* amorphous indium-gallium oxide (1:2 In:Ga), O atom (bonded to 1 In and 2 Ga; 2.84 Å from the defect) at an O vacancy (charge 0; the missing O was bonded to 2 In and 1 Ga; nearest metals Ga at 1.5 Å, In at 1.8 Å, In at 2.3 Å, Ga at 3.4 Å and Ga at 3.4 Å): HSE06 on r²SCAN geometries (remark: such values missed their lab check; a learned potential made the glass) quadrupole coupling C_Q of ¹⁷O 5.46 MHz
* amorphous In-Ga-Zn oxide (In:Ga:Zn = 1:3:2), O atom (bonded to 3 Ga and 1 Zn; 3.67 Å from the defect) at interstitial H (charge +1; as a hydroxyl; nearest metals Ga at 2.5 Å, Ga at 2.5 Å, Ga at 3.3 Å, Zn at 3.4 Å and Ga at 3.5 Å): HSE06 on r²SCAN geometries (remark: such values missed their lab check; a learned potential made the glass) quadrupole coupling C_Q of ¹⁷O 3.88 MHz
* amorphous In-Ga-Zn oxide (In:Ga:Zn = 2:3:1), O atom (bonded to 3 In; 3.32 Å from the defect) at interstitial H (charge -1; as H on metal; nearest metals In at 1.9 Å, In at 1.9 Å, In at 2.8 Å, Ga at 3.0 Å and Ga at 3.1 Å): LAK on r²SCAN geometries (remark: such values missed their lab check; a learned potential made the glass; usually not the lowest form at this charge; includes a lasting rearrangement of the glass) quadrupole coupling C_Q of ¹⁷O 4.54 MHz
* amorphous InGaZnO4, O atom (of a hydroxyl; neighbours Ga at 1.88 Å (which has 4 O), In at 2.23 Å (6 O); H at 0.992 Å; 0.99 Å from the defect) at interstitial H (charge +1; as a hydroxyl; nearest metals Ga at 2.5 Å, Ga at 2.5 Å, In at 2.8 Å, In at 2.8 Å and Ga at 3.2 Å): HSE06 on r²SCAN geometries (remark: such values missed their lab check; a learned potential made the glass; includes a lasting rearrangement of the glass) quadrupole coupling C_Q of ¹⁷O 6.69 MHz, field-gradient asymmetry η 0.48
* amorphous In-Zn oxide (In:Zn = 1:1), O atom (bonded to 3 In and 1 Zn at 1.95 to 2.32 Å), defect-free, quenched sample 5: LAK on r²SCAN geometries (remark: such values missed their lab check; a learned potential made the glass) quadrupole coupling C_Q of ¹⁷O 2.79 MHz
* amorphous indium-gallium oxide (2:1 In:Ga), O atom (bonded to 3 In and 1 Ga at 1.93 to 2.44 Å), defect-free, quenched sample 6: r²SCAN with semicore states (remark: such values missed their lab check; a learned potential made the glass) quadrupole coupling C_Q of ¹⁷O 2.16 MHz
* In2O3 with an amorphous structure, O atom (bonded to 3 In; 2.69 Å from the defect) at an O vacancy with one H 2.6 Å away (charge -1; as H on metal; the missing O was bonded to 4 In; the metals nearest to the vacant site are In at 1.8 Å, In at 2.1 Å, In at 2.3 Å, In at 3.0 Å and In at 3.9 Å): HSE06 on r²SCAN geometries (remark: such values missed their lab check; a learned potential made the glass; it may ionize in a larger cell; metals trap two of the electrons, and in HSE06 such forms are almost never as stable as charge +1) quadrupole coupling C_Q of ¹⁷O 3.88 MHz
* amorphous gallium-zinc oxide (1:5 Ga:Zn), O atom (bonded to 3 Ga; 3.87 Å from the defect) at interstitial H (charge +1; as a hydroxyl; nearest metals Ga at 2.5 Å, Zn at 2.6 Å, Zn at 2.9 Å, Zn at 2.9 Å and Zn at 3.0 Å): HSE06 on r²SCAN geometries (remark: such values missed their lab check; a learned potential made the glass) quadrupole coupling C_Q of ¹⁷O 6.25 MHz
* amorphous In-Ga-Zn oxide (In:Ga:Zn = 3:2:1), O atom (bonded to 3 In and 1 Ga; 3.08 Å from the defect) at an O vacancy (charge 0; the missing O was bonded to 3 In and 1 Ga; nearest metals Ga at 1.6 Å, In at 2.0 Å, In at 2.6 Å, In at 2.6 Å and In at 3.6 Å): HSE06 on r²SCAN geometries (remark: such values missed their lab check; a learned potential made the glass) quadrupole coupling C_Q of ¹⁷O -2.39 MHz
* amorphous gallium-zinc oxide (2:1 Ga:Zn), O atom (bonded to 2 Ga and 1 Zn; 2.72 Å from the defect) at interstitial H (charge +1; as a hydroxyl; nearest metals Ga at 2.5 Å, Ga at 2.6 Å, Ga at 2.7 Å, Zn at 2.9 Å and Ga at 2.9 Å): LAK on r²SCAN geometries (remark: such values missed their lab check; a learned potential made the glass; includes a lasting rearrangement of the glass) quadrupole coupling C_Q of ¹⁷O 5.16 MHz
* amorphous indium-zinc oxide (2:1 In:Zn), O atom (bonded to 4 In; 3.50 Å from the defect) at interstitial H (charge -1; as a hydroxyl; nearest metals In at 2.4 Å, In at 2.5 Å, Zn at 2.6 Å, In at 2.7 Å and In at 2.8 Å): LAK on r²SCAN geometries (remark: such values missed their lab check; a learned potential made the glass; it may ionize in a larger cell; metals trap two of the electrons, and in HSE06 such forms are almost never as stable as charge +1; includes a lasting rearrangement of the glass) quadrupole coupling C_Q of ¹⁷O 2.91 MHz
* a-InGaZnO (In:Ga:Zn = 1:3:6), O atom (bonded to 1 Ga and 3 Zn; 3.25 Å from the defect) at an O vacancy (charge 0; the missing O was bonded to 2 Ga and 2 Zn; nearest metals Ga at 1.5 Å, Zn at 1.6 Å, Zn at 2.3 Å, Ga at 2.7 Å and Ga at 3.5 Å): r2SCAN (remark: such values missed their lab check; a learned potential made the glass) quadrupole coupling C_Q of ¹⁷O 4.02 MHz, field-gradient asymmetry η 0.69